According to PBEsol, rhombohedral ordered Ga0.5Al0.5N in R3m, rhombohedral (+0.8% biaxial strain in the (0001) plane) has a perpendicular strain ε⊥ along the (0001) normal of -0.328 %. At the optB86b-vdW level, cubic Ta1 W3 in Pm-3m, cubic shows a calculated VBM–CBM gap of 0.00 eV. According to HSE06, rock-salt CaSe in Fm-3m (+3% uniaxial strain along [001]) has a calculated VBM–CBM gap of 3.00 eV. In experiments on unstrained CaSe (NaCl type, Fm-3m), the band gap is 3.85 eV (single crystal, 2 K, indirect, X conduction band to Gamma valence band). At the r2SCAN level, beta-cristobalite SiO2 in I-42d (-4.5% biaxial strain in the (110) plane, other dimensions held) shows an elastic strain energy of 18.95 meV atom⁻¹ and a mean in-plane stress σ∥ (positive = tensile) of -4.320 GPa. According to rSCAN, zinc-blende ZnSe in F-43m, cubic (+1% uniaxial strain along [001]) has an orientationally averaged effective hole mass (harmonic average) of 0.277 mₑ, an elastic strain energy of 0.367 meV atom⁻¹ and a σ (uniaxial, tension positive) of 0.537 GPa. In the lab, unstrained ZnSe (zincblende, F-43m) shows a hole mass of 0.6 m_e (300 K). According to PET-MAD-S 1.6 (machine-learned potential), rutile magnesium fluoride in P42/mnm, tetragonal (+1% uniaxial strain along [001]) has an isotropic average of the lattice thermal conductivity tensor at 300 K of 21.26 W/(m K), an in-plane (⊥ c) lattice thermal conductivity at 300 K of 17.87 W/(m K), a lattice thermal conductivity κL along c at 300 K of 28.04 W/(m K) and an orientation-averaged phonon thermal conductivity at 300 K for isotopically pure material of 21.60 W/(m K). As measured, unstrained MgF2 (P42/mnm) has a thermal conductivity of 14.7 W/(m K) (ceramic, 300 K, hot pressed), a thermal conductivity of 21 W/(m K) (single crystal, in the basal plane) and a thermal conductivity of 30 W/(m K) (single crystal, along c). At the r2SCAN level, AuZn2 in Fm-3m shows a density of states within about 0.2 eV of the Fermi energy of 0.347 states/eV per atom, a mean carrier speed at the Fermi energy of 11.77 10⁵ m/s, an intraband plasma frequency ωp (isotropic average) of 8.793 eV and a product of resistivity and electron mean free path, averaged over directions of 8.286 10⁻¹⁶ Ω m². At the HSE06@PBE level, wurtzite gallium nitride in P63mc, hexagonal (+1.5% biaxial strain in the (0001) plane) shows a calculated lowest direct band-gap energy E_dir of 2.997 eV. In experiments on unstrained GaN (P63mc), the band gap is 3.45 eV (298 K, direct).